Simulation summary

HSE06 gives B6C2F12 in R-3, No. 148 a calculated band gap of 8.31 eV. r2SCAN gives the (11-21) surface of Zr5Pt3C in P63/mcm, No. 193 a surface energy of 1.93 J/m². DD-r2SCANH gives AlPO4 in Cmmm a calculated band gap of 7.13 eV. When AlPO4 (phase not stated) is measured, the optical gap is 8.1 eV. r2SCAN predicts that CuZr2O5 in C2, No. 5 has a calculated least direct gap of 0.91 eV. r2SCAN gives BaVAg6 in Pm, No. 6 a formation energy of -0.06 eV per atom. r2SCAN predicts that MnCoNi2Ge2 in Pmma, No. 51 has a density of 8.62 g/cm³, an energy above competing phases of 122 meV/atom, a cohesive energy of 4.34 eV/atom and a states at Fermi level of 0.55 per eV per atom. r2SCAN+U predicts that Cu3Re4O12 in Im-3, No. 204 has a shear modulus of 97 GPa and a Young's modulus of 257 GPa. r2SCAN gives NiAs-type cobalt monoantimonide a largest atomic moment of 0.72 μB, a magnetisation of 0.00 T, a size of the spin polarisation at Fermi level of 0.00 % and a lead of parallel spins over the best other order of -14 meV per magnetic atom. r2SCAN gives vanadium dioxide(B) a magnetisation of 0.34 T, a size of the spin polarisation at Fermi level of 100 % and a lead of parallel spins over the best other order of 10 meV per magnetic atom. r2SCAN gives W2MoO7 in P1, No. 1 a largest atomic moment of 0.53 μB, a magnetisation of 0.00 T and a size of the spin polarisation at Fermi level of 0.00 %. r2SCAN predicts that Mo3O5 in Pnma (no spin) has a density of 6.14 g/cm³ and a cohesive energy of 5.76 eV/atom. r2SCAN predicts that NaBa2IrO6 in Fm-3m has a density of 6.86 g/cm³, an energy above competing phases of -60 meV/atom, a cohesive energy of 4.90 eV/atom and a states at Fermi level of 0.59 per eV per atom. PBEsol+DMFT at 600 K with a fixed double counting, paramagnetic predicts that Nb4VN6 in P6322 (double counting: fixed, bands: pbesol, kelvin: 600) has a paramagnet's gap by DMFT of 0.0 eV, a mass enhancement by DMFT of 1.83, an electronic heat capacity coefficient γ by DMFT, per formula unit of 29.3 mJ/(mol K²), a paramagnet's largest lasting local moment along one axis by DMFT of 0.93 μB and a largest instantaneous local moment along one axis by DMFT of 1.87 μB. r2SCAN+U gives La2NiO5 in Pc, No. 7 a density of 6.55 g/cm³, an energy above competing phases of 73 meV/atom and a states at Fermi level of 0.18 per eV per atom. PET-MAD, harmonic, on a structure that the potential relaxed and DFT didn't gives BiZn2RhO5 in Cmcm, No. 63 a lowest optical phonon at Γ (negative if imaginary) by a learned potential of 18 cm⁻¹, a highest phonon at Γ without the LO shift by a learned potential of 597 cm⁻¹, a lowest phonon among the waves that double the cell (negative if imaginary) by a learned potential of 9 cm⁻¹, a most imaginary phonon (negative, or 0 if there is none) by a learned potential of 0 cm⁻¹, a top of the phonon spectrum by a learned potential of 601 cm⁻¹ and a mean phonon frequency by a learned potential of 318 cm⁻¹. r2SCAN predicts that GaRuNbO6 in P-1 has a largest atomic moment of 0.98 μB, a magnetisation of 0.00 T and a size of the spin polarisation at Fermi level of 7 %. r2SCAN gives FePtSi2 in P21/c a lead of parallel spins over the best other order of -77 meV per magnetic atom. r2SCAN gives Cu2ZrO5 in Fdd2, No. 43 a density of 5.55 g/cm³, an energy above competing phases of 109 meV/atom and a cohesive energy of 5.15 eV/atom. r2SCAN gives MoP2O6 in P21/m, No. 11 a volume of 14.3 Å³ per atom. r2SCAN predicts that Zr6Si in P21/m has a density of 6.25 g/cm³, an energy above competing phases of 63 meV/atom, a cohesive energy of 5.84 eV/atom and a states at Fermi level of 0.74 per eV per atom. r2SCAN+rVV10 predicts that AlO(NO3) in P-1, No. 2 has a calculated band gap of 3.69 eV. r2SCAN+rVV10 gives MgCO3·5H2O in P-1 a volume of 7.5 Å³ per atom. r2SCAN predicts that the (112) surface of TiO2 in P42/nmc has a surface energy of 0.92 J/m². When TiO2 (rutile, P42/mnm) is measured, the mean surface energy is 2.2 J/m² (calorimetry). r2SCAN gives the (100) surface of Ba10Ni5O17 in C2/m, No. 12 a surface energy of 0.40 J/m².